* YPd6Pb [Fm-3m]: GGA-PBEsol phonon-limited resistivity along the most conductive direction at 300 K 13.19 μΩ·cm, ρ$_{max}$/ρ$_{min}$ over crystal directions 1.00, ρ$_{ph}$(77 K) from Ziman's resistivity formula 2.44 μΩ·cm, phonon-limited temperature coefficient of resistivity α (300 K) 0.35 % per K, τ$_{Drude}$(300 K) 41.8 fs, PBEsol plasma energy 2.98 eV
* Ga$_5$Sc$_3$O$_{12}$ [P2$_1$]: G₀W₀@r2SCAN calculated E$_g$,dir − E$_g$ (G0W0, no excitonic effects) 0.00 eV